DFT results

| Compound | Symmetry | System | Theory | Remark | Result | experimental value |
|---|---|---|---|---|---|---|
| AlRu2Fe | R-3m, no. 166 | - | PBEsol+SOC | - | density of states within about 0.4 eV of the Fermi level 0.739 states/eV per atom; largest spin moment on one atom 2.724 μB; largest orbital moment on one atom, in size 0.073 μB | - |
| Sn3VS7Te | P3m1 | on the lattice of Sn3ZrS7Te | BEEF-vdW | doubtful: it relaxed to a cell whose proportions differ from the given one's by over 8% | density of states within about 0.4 eV of the Fermi level 0.274 states/eV per atom; spin polarisation near the Fermi level 59.21 %; largest spin moment on one atom 1.481 μB | - |
| Rh9Ta2Zr | P-3m1, no. 164 | uniaxial strain ∥ [11-20]: +1% | r2SCAN+SOC | - | density of states within about 0.4 eV of the Fermi level 0.642 states/eV per atom | - |
| Ti2CB | P-3m1 | - | DFT-LDA | - | density of states within about 0.4 eV of the Fermi level 0.362 states/eV per atom | - |
| PdNi2Pt6Co3 | P-1, no. 2 | - | vdW-DF-cx | - | density of states within about 0.4 eV of the Fermi level 1.288 states/eV per atom; spin polarisation near the Fermi level -55.93 %; largest spin moment on one atom 1.917 μB | - |
| Al2Pt2Rh | C2/m, no. 12 | - | AM05 | - | density of states within about 0.4 eV of the Fermi level 0.230 states/eV per atom | - |
| Co2CaGe2 | Fmmm, no. 69 | - | DFT (PBEsol) | doubtful: it relaxed to a cell whose proportions differ from the given one's by over 8% | density of states within about 0.4 eV of the Fermi level 0.554 states/eV per atom; highest zone-centre vibration of the computed cell 307.9 cm⁻¹ | - |
| B2 AgMg | - | - | r2SCAN-L | - | density of states within about 0.4 eV of the Fermi level 0.300 states/eV per atom | - |
| ScY2 | Cmcm, no. 63 | - | rev-vdW-DF2 | - | density of states within about 0.4 eV of the Fermi level 1.700 states/eV per atom | - |
| ordered LaNi4Si0.5Ge0.5 | Immm, no. 71 | - | HSE06 hybrid DFT | - | density of states within about 0.4 eV of the Fermi level 0.413 states/eV per atom; energy of mixing from LaNi4Si and LaNi4Ge in the Cmmm structure -0.405 meV/atom | - |
| TaTiN2 | P321 | - | r2SCAN+SOC | - | density of states within about 0.4 eV of the Fermi level 0.369 states/eV per atom | - |
| Mg2PdAuAl | C2/c | - | LAK | - | density of states within about 0.4 eV of the Fermi level 0.326 states/eV per atom | - |
| Ta2V4C3N3 | P3m1 | on the lattice of Ta2Nb4C3N3 | DFT (PBEsol) | - | density of states within about 0.4 eV of the Fermi level 0.612 states/eV per atom | - |
| Al2Zr | P6/mmm, no. 191 | - | vdW-DF-cx | - | density of states within about 0.4 eV of the Fermi level 0.477 states/eV per atom; highest zone-centre vibration of the computed cell 415.3 cm⁻¹ | - |
| Sn2Co | I4/mcm, no. 140 | - | r2SCAN meta-GGA | - | density of states within about 0.4 eV of the Fermi level 0.509 states/eV per atom | - |
| ordered Ta0.5Nb0.5PtPd4 | C2/m, no. 12 | uniaxial ε_[100] = +4.5%, ε⊥ = 0 | r2SCAN+SOC | - | density of states within about 0.4 eV of the Fermi level 0.601 states/eV per atom | - |
| FeAlO4 | P21/c | - | HSE12s | not the ground state | density of states within about 0.4 eV of the Fermi level 0.070 states/eV per atom; spin polarisation near the Fermi level -0.21 %; largest spin moment on one atom 3.118 μB | - |
| VTiS4 | P2/m, no. 10 | - | HSE06+D3(BJ) | - | density of states within about 0.4 eV of the Fermi level 0.110 states/eV per atom; spin polarisation near the Fermi level 54.56 %; largest spin moment on one atom 1.059 μB | - |
| TaZrN2 | P-62m | - | WC | - | density of states within about 0.4 eV of the Fermi level 0.514 states/eV per atom | - |
| Al3AsTe2 | C2/m, no. 12 | - | r2SCAN meta-GGA | - | density of states within about 0.4 eV of the Fermi level 0.254 states/eV per atom; highest zone-centre vibration of the computed cell 305.6 cm⁻¹ | - |
| Cu4CdSrO6 | Pmm2, no. 25 | biaxial ε∥ = +3.6%, (001) plane | r2SCAN meta-GGA | - | density of states within about 0.4 eV of the Fermi level 0.309 states/eV per atom; energy relative to the unstrained cell 25.05 meV/atom; mean in-plane stress, positive in tension 9.092 GPa | - |
| Lu3ScB8 | P6/mmm | +2% biaxial strain in the (11-20) plane | DFT (PBEsol) | - | density of states within about 0.4 eV of the Fermi level 0.298 states/eV per atom; energy relative to the unstrained cell 12.26 meV/atom; mean in-plane stress, positive in tension 8.865 GPa | - |
| CoO | Cmc21, no. 36 | - | PBEsol+SOC | - | density of states within about 0.4 eV of the Fermi level 0.847 states/eV per atom; largest spin moment on one atom 1.942 μB; largest orbital moment on one atom, in size 0.119 μB | CoO (Fm-3m): ordered moment 3.8 μB (for Co, bulk) |
| Al3V2 | P-1, no. 2 | - | DFT (PBEsol) | - | density of states within about 0.4 eV of the Fermi level 0.493 states/eV per atom | - |
| W3Nb2Al | P2/m, no. 10 | - | DFT (PBEsol) | - | density of states within about 0.4 eV of the Fermi level 0.712 states/eV per atom; highest zone-centre vibration of the computed cell 332.9 cm⁻¹ | - |
| ordered Ba0.5Sr0.5Mg2InGa | Amm2, no. 38 | - | DFT-LDA | - | density of states within about 0.4 eV of the Fermi level 0.508 states/eV per atom; energy of mixing from BaMg2InGa and SrMg2InGa in the I4mm structure 2.429 meV/atom | - |
| Pt4Ti | I4/m, no. 87 | - | optPBE-vdW | - | density of states within about 0.4 eV of the Fermi level 1.147 states/eV per atom | - |
| Al3ZnFeMn | I4/mmm, no. 139 | in the unit cell of MnFeAgAl3 | HSE06 hybrid DFT | - | density of states within about 0.4 eV of the Fermi level 0.317 states/eV per atom; spin polarisation near the Fermi level -4.57 %; largest spin moment on one atom 3.735 μB | - |
| GeSi9C2 | Pmm2 | +2.4% uniaxial strain along [100], other dimensions held | rev-vdW-DF2 | - | density of states within about 0.4 eV of the Fermi level 0.045 states/eV per atom | - |
| Ga3Hg3Sb2AsTe3 | Cm, no. 8 | - | HSE06 hybrid DFT | - | density of states within about 0.4 eV of the Fermi level 0.043 states/eV per atom | - |
| Al4Re3MnY2C2 | Fmmm, no. 69 | - | r2SCAN+rVV10 | - | density of states within about 0.4 eV of the Fermi level 0.431 states/eV per atom; spin polarisation near the Fermi level -9.72 %; largest spin moment on one atom 2.386 μB | - |
| Al2ZrZn3Ir6 | Immm, no. 71 | - | BLYP | - | density of states within about 0.4 eV of the Fermi level 0.263 states/eV per atom; energy of mixing from Ir2ZnAl and Ir2ZnZr in the Fm-3m structure -10.93 meV/atom | - |